Computed values

Within VASP (PBE), gold in rhodium at +0.3 GPa and 150 °C (remark: positive pressure is hydrostatic tension) is found to have a binding energy between a solute atom and a vacancy of 0.172 eV, an activation barrier for impurity exchange with a neighbouring vacancy of 1.14 eV, a relaxation volume of the solute of 3.67 Å^3 and a log base 10 of the solute diffusivity in square centimeters per second of -40.65.
Sb-doped Cu (dilute limit, 300 °C) was studied in our DFT code (LDA), where its binding energy between a solute atom and a vacancy equals 0.597 eV, its activation barrier for impurity exchange with a neighbouring vacancy equals 0.490 eV, its activation energy Q for solute diffusion equals 1.66 eV and its log base 10 of the solute diffusivity in square centimeters per second equals -16.65.
hafnium in rhodium at −0.8 GPa and 710 °C was studied in our DFT code (LDA) (remark: positive pressure is hydrostatic tension), where its binding energy between a solute atom and a vacancy equals 0.113 eV, its activation barrier for impurity exchange with a neighbouring vacancy equals 1.11 eV, its relaxation volume of the solute equals 5.19 Å^3 and its log base 10 of the solute diffusivity in square centimeters per second equals -20.07.
Within VASP (PBE), tin in silver at +0.6 GPa and 500 °C (remark: positive pressure is hydrostatic tension) is found to have a binding energy between a solute atom and a vacancy of 0.232 eV, an activation barrier for impurity exchange with a neighbouring vacancy of 0.435 eV, a relaxation volume of the solute of 5.20 Å^3 and a log base 10 of the solute diffusivity in square centimeters per second of -9.756.
lead in silver at +0.6 GPa and 360 °C was studied in GGA-PBEsol (remark: positive pressure is hydrostatic tension), where its binding energy between a solute atom and a vacancy equals 0.253 eV and its attempt rate equals 1.63 THz.
Within GGA-PBEsol, antimony in silver at +1 GPa and 192 °C (remark: positive pressure is hydrostatic tension) is found to have a binding energy between a solute atom and a vacancy of 0.217 eV, an activation barrier for impurity exchange with a neighbouring vacancy of 0.499 eV and a relaxation volume of the solute of 6.74 Å^3.
Within GGA-PBEsol, thallium in copper at −1.5 GPa and 250 °C (remark: positive pressure is hydrostatic tension) is found to have a binding energy between a solute atom and a vacancy of 0.418 eV, an activation barrier for impurity exchange with a neighbouring vacancy of 0.299 eV and a relaxation volume of the solute of 11.5 Å^3.
Within our DFT code (LDA), thallium in silver at +0.2 GPa and 370 °C (remark: positive pressure is hydrostatic tension) is found to have a binding energy between a solute atom and a vacancy of 0.202 eV, an activation barrier for impurity exchange with a neighbouring vacancy of 0.398 eV, an activation energy Q for solute diffusion of 1.74 eV and a log base 10 of the solute diffusivity in square centimeters per second of -15.58.